DFT results

When vacancy-assisted diffusion of substitutional Au on Ni sites in orthorhombic NiSi in Pnma (path: the lowest for long-range travel along one line) is calculated with GGA-PBEsol (remark: a rival form or path lies close; not checked against measurements), the migration volume (positive if pressure raises the barrier) is 3.1 Å³, the slope of the migration barrier with tensile biaxial strain in the (001) plane is -14 meV/% and the slope of the migration barrier with tensile strain under uniaxial stress along [100] is 7 meV/%.
When an O atom (bonded to 2 Ga and 2 Zn; 3.50 Å from the defect) at interstitial H (charge -1; as H on metal; nearest metals Zn at 1.6 Å, Zn at 1.8 Å, Ga at 3.0 Å, Zn at 3.4 Å and Zn at 3.4 Å) in amorphous InGaZnO4 (cooled at 3 K/ps) is calculated with LAK on r2SCAN geometries (remark: such values missed their lab check; a learned potential made the glass; usually not the lowest form at this charge; includes a lasting rearrangement of the glass; the sign means little, as η is near 1), the quadrupole coupling C_Q of ¹⁷O is 3.03 MHz.
We ran r2SCAN+rVV10 on a neutral B atom on C's site in H-covered 4H-SiC(0001) (0.98 nm² cell) and found that its Bader charge of the B atom (in the second atomic layer) is -2.48 e, its Bader charge of the B atom (in the fourth atomic layer) is -2.57 e and its Bader charge of the B atom (in the sixth atomic layer) is -2.63 e.
When the Σ9 (221)[1-10] symmetric tilt grain boundary in rock-salt ZrN is calculated with r²SCAN (remark: not checked against measurements), the work of separation to the crystal's plain, relaxed faces is 3.02 J/m² and the work of cleaving the perfect crystal on the boundary's planes is 5.17 J/m².
When Fe incorporated on the Ga sublattice in wurtzite GaN (charge -1, spin 2, about Cs symmetry, nucleus: Ga with 4 N at 1.92 to 1.96 Å, 3.15 Å from the atom with the most spin) is calculated with r2SCAN on HSE06 geometries (remark: the isotropic part lacks core polarization; in a test radical the isotropic part was over 25% off the all-electron value), the isotropic ⁶⁹Ga hyperfine coupling a is 11.6 MHz and the axial ⁶⁹Ga hyperfine coupling b (A∥ = a + 2b) is 0.77 MHz.
When Li/Nb co-substituted wurtzite GaN with cation-site fractions of 8.33% Li and 8.33% Nb (stress-free, Ga40Li4Nb4N48 SQS supercell, one configuration, monodomain) is calculated with GGA-PBEsol (remark: the same calculation in r2SCAN+rVV10 missed its lab check), the piezoelectric constant d33 is 4.3 pm/V, the piezoelectric constant d31 is -2.1 pm/V, the piezoelectric constant d15 is -2.9 pm/V and the piezoelectric constant d33,f of a clamped film (along c) is 3.01 pm/V.
We ran r2SCAN+rVV10 with PBEsol's Born charges and ε∞ on rutile TiO2 with 2 Al for Ti and 2 interstitial Li in 8 formula units (lowest arrangement found, stress-free, space group C2, the ideal rutile cell's axes a ≤ b, single domain at 0 K and fixed strain) (remark: this method missed its lab check; undoped rutile TiO2 comes out much too soft) and found that its lowest principal static permittivity is 22.0, its middle principal static permittivity is 37.5 and its highest principal static permittivity is 53.8.
When the transition state for diffusion of N into the Al/Ir-terminated IrAl(110) surface (2.0 N atoms/nm², between its most stable site up to 2.15 Å deep and that 2.15 to 4.3 Å deep) is calculated with rev-vdW-DF2, the largest displacement of a host atom is 0.33 Å and the strain energy of the host lattice is 1.50 eV.
We ran GGA-PBEsol on interstitial Al in cubic GaAs (most stable configuration on the diffusion path) (remark: the same calculation in r2SCAN missed its lab check) and found that its relaxation volume (charge +3, Fermi level at the valence band top) is 26.4 Å³ and its relaxation volume (charge +3, Fermi level at the conduction band bottom) is 77.8 Å³.
We ran ωB97X-D3(BJ) on gaseous CoCl2(NCMe)⁺ (quintet, cation of: (acetonitrile)dichlorocobalt) and found that its Co-Cl distance (center to ligand) is 2.043 Å, its Co-N distance is 1.970 Å, its Cl-Co-Cl angle is 126 degrees and its Cl-Co-N angle is 116 degrees.
When a pair of neutral Ba and Bi atoms in vacuum (lowest state found, referenced to the free atoms) is calculated with scalar-relativistic MP2 (remark: not checked against measurements; lacks spin-orbit coupling, which matters here), the interaction energy (1.2 Å apart) is 182.4 eV, the interaction energy (1.3 Å apart) is 126.4 eV, the interaction energy (1.4 Å apart) is 88.71 eV, the interaction energy (1.5 Å apart) is 62.57 eV, the interaction energy (1.6 Å apart) is 44.14 eV and the interaction energy (1.8 Å apart) is 21.76 eV.
We ran r²SCAN on interstitial Si in α-AlF3 in R-3c (remark: a lower state may be missing; the spin is unsure) and found that its unpaired electrons (charge +4) is 0.0.
We ran LAK on hcp Cd (structure optimized with r2SCAN) and found that its ballistic conductance per area (across the (0001) plane) is 0.572 ×10¹⁵ S/m², its ballistic conductance per area (across the (10-10) plane) is 0.566 ×10¹⁵ S/m², its ballistic conductance per area (across the (11-20) plane) is 0.610 ×10¹⁵ S/m² and its ballistic conductance per area (across the (10-11) plane) is 0.594 ×10¹⁵ S/m².
We ran rev-vdW-DF2 on the band of the C-C stretch of CH bonded to two C and Hf (the higher in wavenumber of 2 such; 2 modes per cell) at the reacting site after the step N-H* + HfCp(NMe2)3 → N-Hf(C5H5)(NMe2)2* + HNMe2 on β-Si3N4(0001) with 6.0 NH2 and 6.0 NH per nm² (1.5 nm² cell) (remark: such values missed their lab check in r2SCAN+rVV10; the product may have lower forms) and found that its harmonic wavenumber (intensity-weighted mean) is 1362 cm-1.
When As on O's site in bixbyite In2O3 in Ia-3 (charge +1, As relaxed off the site) is calculated with GGA-PBEsol, the distance from As to O (the nearest O among the neighbors of As and of its starting site) is 1.89 Å, the stretching force constant between As and O (the nearest O among the neighbors of As and of its starting site) is 12.4 eV/Å², the distance from As to In (the nearest In among the neighbors of As and of its starting site) is 2.41 Å, the stretching force constant between As and In (the nearest In among the neighbors of As and of its starting site) is 12.7 eV/Å², the distance from As to In (the 2nd nearest In among the neighbors of As and of its starting site) is 2.58 Å and the stretching force constant between As and In (the 2nd nearest In among the neighbors of As and of its starting site) is 7.2 eV/Å².
When an O atom (bonded to 3 In and 1 Zn; 3.62 Å from the defect) at an O vacancy holding one H (charge +1; as H on metal; the missing O was bonded to 1 In, 1 Ga and 1 Zn; nearest metals Ga at 1.7 Å, Zn at 2.1 Å, In at 2.1 Å, In at 3.6 Å and In at 3.8 Å) in a-InGaZnO (In:Ga:Zn = 2:1:1) is calculated with r²SCAN (remark: such values missed their lab check; a learned potential made the glass), the quadrupole coupling C_Q of ¹⁷O is 3.10 MHz and the field-gradient asymmetry η is 0.78.
We ran B2GP-PLYP-D3(BJ)//ωB97X-D3(BJ) on the gas-phase dissociative ionization e⁻ + BH(NEtMe) → B(NEtMe)⁺ + H + 2 e⁻ (remark: not checked against measurements) and found that its thermochemical threshold energy at 0 K is 10.97 eV.
When one impact of a neutral 48 eV Ar atom on graphite(0001) surface (incident along the normal, on a line that passes 0.08 Å from C at the top and 1.36 Å from C at the top, slab at 0 K, at the moment of the greatest force on the projectile) is calculated with r2SCAN molecular dynamics (remark: one trajectory, not a mean), the force on the projectile is 50.9 eV/Å, the distance from the projectile to the nearest C atom is 1.27 Å, the depth of the projectile (below the host's highest atom, negative above it) is -0.98 Å and the kinetic energy of the projectile is 18.36 eV.
When the (102) surface of Rh2Si in Pnma (outer planes as cut: Rh/Rh/Rh/Rh at depths of 0.0/0.5/0.9/1.1 Å, axes: 5.5 × 3.9 × 7.4 Å) is calculated with RPBE//rev-vdW-DF2 (remark: not checked against measurements), the work function is 4.45 eV.
We ran r2SCAN-D4/SMD//B3LYP-D4 on HF-assisted water attack on B(OH)2–OSi(OH)3 with B–O bond rupture in the aqueous phase (molecular model of borosilicate glass) (1 M etchant, 3 more waters treated explicitly, associative channel) (remark: this method missed its lab check) and found that its Gibbs energy of the reactant complex relative to the separated reactants (25 °C) is 10.4 kJ/mol, its Gibbs energy of the first transition state relative to the separated reactants (B-O forms, 25 °C) is 43.6 kJ/mol, its Gibbs energy of the intermediate relative to the separated reactants (adduct, 25 °C) is 32.4 kJ/mol, its Gibbs energy of the second transition state relative to the separated reactants (B-O breaks and 3 H transfers, 25 °C) is 43.6 kJ/mol and its Gibbs energy of the product complex relative to the separated reactants (25 °C) is 13.5 kJ/mol.
We ran RPBE on cluster of 5 Ta atoms on Cu(111) (putative global minimum, unreacted with the surface) (remark: the same calculation in r2SCAN+rVV10 missed its lab check; rests on an intact structure that is metastable against reacting with the surface) and found that its energy to split into adsorbed clusters of 3 and 2 atoms is 3.45 eV.
We ran HISS + transition-state theory with a kT/h prefactor on a regular In-O bond near the interface of amorphous Al2O3 on amorphous InGaZnO4 (3.3 Å into the amorphous InGaZnO4 from interface 2, total charge 0, reaction: In-O + H2O → In-OH + H-O) (remark: one path at one site in one model; may include a change elsewhere in the stack; not checked against measurements) and found that its log10 of the zero-point-corrected forward rate per second (at 125 °C) is 8.0 and its log10 of the zero-point-corrected forward rate per second (at 400 °C) is 10.2.
We ran HSE06 on r2SCAN+rVV10 geometries on Gd,Nb-codoped polar orthorhombic Hf0.5Zr0.5O2 (Pca2₁) with 12.5% Gd and 12.5% Nb on the cation sites (stress-free, one SQS (Hf12Zr12Gd4Nb4O64), homogeneous switching, polar layers become spacers and spacers become polar) (remark: 4f levels left out) and found that its computed band gap (at the transition state) is 4.73 eV.
We ran rev-vdW-DF2 on the reaction TiCpCl3* → TiCl3* + (Cp)* on Si-terminated C54-TiSi2(111) (remark: this method missed its lab check; DFT didn't follow the whole path) and found that its activation barrier from the adsorbed reactant is 0.93 eV and its energy of the transition state relative to the gas-phase reactant is 0.34 eV.
We ran PBE0-D3(BJ) on r2SCAN+rVV10 geometries on the reaction C=C + HF → C(F)-CH of one molecule with one C=C bond in hydrogenated amorphous carbon (a-C:H, 36 at.% H, C96H54 cell) (at one 1.35 Å bond picked for a low transition state, with the attacked C bonded to 3 C, and the double bond's other C to 3 C at angles of 109° and 115° to the bond) (remark: barely checked against measurements; the glass is a bond-switching model; probably about 0.2 eV too low, to judge by coupled cluster on molecules) and found that its transition-state energy (relative to the free gas and the empty glass) is 0.96 eV and its activation barrier (from the molecule's lowest state beside the bond) is 1.31 eV.
We ran optB88-vdW//rev-vdW-DF2 on the decomposition of surface-bound CCHCHC to surface-bound CCHCC and hydrogen adatom on W(110) (remark: the same calculation in rev-vdW-DF2 missed its lab check) and found that its activation barrier from the adsorbed reactant is 1.07 eV.
We ran PW6B95-D3(BJ)//ωB97X-D3(BJ) on gas-phase abstraction from SiH2Cl2 by atomic chlorine to form SiHCl2 and HCl and found that its reaction enthalpy at 298 K is -53.4 kJ/mol.
We ran ωB97X-D3(BJ) on a reaction intermediate of RhCl(CO)2 + BH3 → RhH(CO)2 + BH2Cl (ligand exchange, gas phase) (singlet state, after bond formation but before bond cleavage) and found that its B-Cl distance (bond that the reaction forms) is 1.91 Å and its B-Cl Mayer bond order (bond that the reaction forms) is 0.82.
We ran r2SCAN + transition-state theory with r2SCAN vibrations on orthorhombic CaSi in Cmcm (0.2 at.% Si-rich) (remark: this method missed its lab check on diffusion in compounds; a lower path may exist; uses lower magnetic states in which it wasn't relaxed) and found that its Arrhenius activation energy at 300 °C of the net-transport (not tracer) diffusivity of Si (along c) is 0.85 eV, its log10 of the net-transport (not tracer) diffusivity of Si in cm²/s at 100 °C (along c) is -18.2, its log10 of the net-transport (not tracer) diffusivity of Si in cm²/s at 300 °C (along c) is -14.2, its log10 of the net-transport (not tracer) diffusivity of Si in cm²/s at 400 °C (along c) is -13.1, its prefactor of the net-transport (not tracer) diffusivity of Si (along c) is 2e-07 cm²/s and its activation volume of the net-transport (not tracer) diffusivity of Si (along c) is 0.96 atomic volumes.
When Cl randomly substituted for N in tetragonal W2N in I4_1/amd (19% of N sites, equivalent to 6.2 per 100 total lattice sites) is calculated with LDA on PBEsol geometries (remark: the lattice partly rebuilt itself on relaxing; a cell changed shape, which a film might not allow; not fully relaxed), the density of states at the Fermi level is 0.50 states/(eV atom).
We ran HISS on an O vacancy near the interface of amorphous SiO2 on amorphous InGaZnO4 (1.6 Å into the amorphous SiO2 from interface 1, at a site bonded to 2 Si + 1 Zn) (remark: one site in one model; one charge is only metastable; the same calculation in HSE06 missed its lab check) and found that its transition level above valence band of amorphous InGaZnO4 (+2/0) is 3.79 eV.
When wurtzite GaN with B on 4.17% of the cation sites ((0001) film at +1% biaxial strain, one quasi-random Ga46B2N48 cell, lowest unconstrained path found for polarization reversal in 48 formula units) is calculated with GGA-PBEsol (remark: not checked against measurements), the switching barrier is 103.8 meV per formula unit.